Simulation summary

When the reaction Ga(CH3)3(g) → Ga(CH3)2* + CH3* (dissociative adsorption; Ga(CH3)2 goes to the As atom and CH3 to the Ga atom) at two bonded surface atoms (bare Ga and bare As) on clean GaAs(110), strained by −1.5% in its plane (1.31 nm² cell) is calculated with rev-vdW-DF2//r2SCAN+rVV10 (remark: not checked against measurements), the adsorption energy before reaction (negative if bound) is -0.74 eV and the reaction energy from separated reactants to product is -1.11 eV.

When the etch step (*Ge)(*GeH)2Ge(OCH3) + HF(g) → (*Ge)(*GeH)GeF(OCH3) + *GeH2 (HF breaking the Ge-Ge chain bond) on (110) surface of germanium with every outermost atom terminated by a single hydrogen atom (1.36 nm² cell) is calculated with r2SCAN+rVV10 (remark: not checked against measurements), the reactant adsorption energy (negative if bound) is -0.51 eV, the product energy relative to the separated reactants is 0.52 eV and the net energy change from non-interacting reactants to product at the preferred site among those tested is 0.46 eV.

We ran r2SCAN+rVV10 on the etch step (*Si)(*SiH)2Si• + COF2(g) → (*Si)(*SiH)2SiF + COF(g) (the dangling bond taking F from COF2) on (110) surface of silicon with every outermost atom terminated by a single hydrogen atom (1.25 nm² cell) (remark: not checked against measurements) and found that its reactant adsorption energy (negative if bound) is -0.20 eV, its energy of reaction for infinitely separated reactants and products is -0.51 eV, its reaction energy from separated reactants to adsorbed products is -0.70 eV and its desorption energy E$_{des}$ of the volatile product is 0.19 eV.

When the etch step (*O)3SiCl + HF(g) → (*O)2SiClF + *OH (HF breaking the Si-O back bond) on α-cristobalite SiO$_{2}$(101) surface with a coverage of 4.9 Cl/nm² (1.63 nm² cell) is calculated with r2SCAN+rVV10 (remark: not checked against measurements), the reactant adsorption energy (negative if bound) is -0.29 eV, the product energy relative to the separated reactants is 0.48 eV and the net energy change from non-interacting reactants to product at the preferred site among those tested is -0.40 eV.

We ran HSE06-D3(BJ)//r2SCAN+rVV10 on the reaction N-H* + LaCp3 → N-La(C5H5)2* + CpH (first ligand exchange) on β-Si$_{3}$N$_{4}$(0001) with respective NH$_{2}$ and NH surface densities of 6.0 and 6.0 nm⁻² (1.50 nm² cell) (remark: not checked against measurements) and found that its reactant adsorption energy (negative if bound) is -1.33 eV, its energy of reaction ΔE$_{r}$ (reactants and products both separated) is 0.54 eV, its energy of the separated products relative to the separated reactants for the best site identified is 0.15 eV, its reaction energy from isolated reactants to adsorbed products (before desorption) is 0.03 eV and its E$_{des}$ of the gas-phase product is 0.51 eV.

When the etch step (*Ge)(*Si)GeF2 + HF(g) → (*Ge)GeF3 + *SiH (HF breaking the Ge-Si back bond; once the site has reacted with 1 HF) on (2×1) Si$_{0.5}$Ge$_{0.5}$(100) with one hydrogen atom chemisorbed on each atom of the surface dimers (at the Ge that starts bonded to F at 1.75, F at 1.77, Si at 2.39 and Ge at 2.43 Å, whose 2.39 Å bond breaks, 1.22 nm² cell) is calculated with rev-vdW-DF2//r2SCAN+rVV10 (remark: not checked against measurements; one random arrangement of the alloy), the reactant adsorption energy (negative if bound) is -0.39 eV and the product energy relative to the separated reactants is -0.21 eV.

When the etch step *AlBr + HBr(g) → *AlBr-Br + H (on 1 Br) (HBr splitting its H-Br bond; once the site has reacted with 1 HBr) on adsorbate-free amorphous Al$_{2}$O$_{3}$ (at a site with one Al that starts bonded to O at 1.71, O at 1.79, O at 1.82 and Br at 2.27 Å, 1.11 nm² cell) is calculated with RPBE//r2SCAN+rVV10 (remark: not checked against measurements; one patch of a glass that a learned potential made), the reactant adsorption energy (negative if bound) is -0.17 eV.

We ran RPBE//r2SCAN+rVV10 on the etch step (*N)(*O)2Si(NH2) + H2O(g) → (*N)(*O)Si(NH2)(OH) + *OH (H2O breaking the Si-O back bond) on amorphous Si$_{2}$N$_{2}$O terminated with 1.7 NH$_{2}$, 3.4 OH and 3.4 NH groups per nm² (at the Si that starts bonded to O at 1.63, O at 1.64, N at 1.71 and N at 1.72 Å, whose 1.63 Å bond breaks, 1.18 nm² cell) (remark: not checked against measurements; one patch of a glass that a learned potential made; one site of one small amorphous model; the surface is metastable, as it has a lower form) and found that its reactant adsorption energy (negative if bound) is -0.30 eV and its net energy change from non-interacting reactants to product at the preferred site among those tested is 0.37 eV.

When the ligand transfer Cl* + Hacac → acac* + HCl, which hands acac to the added Co atom (originally bonded to 4 Cl) on CoCl$_{2}$(10$\bar{1}$4) with one added CoCl$_{2}$ unit (1.49 nm² cell) is calculated with RPBE//r2SCAN+rVV10 (remark: not checked against measurements), the adsorption energy before reaction (negative if bound) is -0.42 eV, the reaction energy at infinite separation of both reactants and products is -0.07 eV, the reaction energy from the separated reactants to the adsorbed products, before desorption is 0.00 eV and the desorption energy of the volatile product is -0.06 eV.

When the ligand transfer O* + Hacac → O-H* + acac*, which hands acac to a top Cu atom (originally bonded to 3 O) on adsorbate-free CuO(111) (1.39 nm² cell) is calculated with RPBE//r2SCAN+rVV10 (remark: not checked against measurements; its electronic state is in doubt; r2SCAN+rVV10 distorts this crystal's cell), the adsorption energy before reaction (negative if bound) is 0.60 eV and the reaction energy relative to the separated reactants is 0.10 eV.

When the reaction O-H* + Sb(OEt)3 → O-Sb(OEt)2* + EtOH (first ligand exchange) on hydroxylated m-HfO$_{2}$($\bar{1}$11) with 2.3 terminal and 2.3 bridging OH groups per nm² (1.31 nm² cell) is calculated with RPBE//r2SCAN+rVV10 (remark: not checked against measurements; other bonds change too), the adsorption energy before reaction (negative if bound) is -0.21 eV, the E$_{rxn}$ (separated products vs. separated reactants) is -0.07 eV, the reaction energy from separated reactants to adsorbed products, before desorption is -0.12 eV and the desorption energy of the gas-phase product is 0.05 eV.

We ran RPBE//r2SCAN+rVV10 on the reaction O-In(NMe2)2* + H2O → O-In(NMe2)(OH)* + HNMe2 (co-reactant's ligand exchange; following O-H* + In(NMe2)3 → O-In(NMe2)2* + HNMe2; the grafted In is bonded to one O and one OH of the surface) on hexagonal wurtzite ZnO(0001) surface hydroxylated with 5.6 bridge-bonded OH per nm² (1.08 nm² cell) (remark: not checked against measurements; the polar slab has an unscreened field; the reference surface relaxed to a lower form) and found that its adsorption energy before reaction (negative if bound) is -0.61 eV, its E$_{rxn}$ (separated products vs. separated reactants) is 0.30 eV, its ΔE$_{rxn}$ from the separated reactants to the separated products, at the most favourable site found is -0.53 eV, its reaction energy from separated reactants to adsorbed products, before desorption is -0.43 eV and its desorption energy of the gas-phase product is 0.74 eV.